Simulation summary

[PBEsol] Cu substituting for Al at the Σ5 (310)[001] symmetric tilt grain boundary in IrAl with the CsCl structure, one solute atom per 0.85 nm² (remark: not checked against measurements): E_seg at the most stable segregation site, relative to a substitutional site in bulk IrAl (negative if bound) = -0.08 eV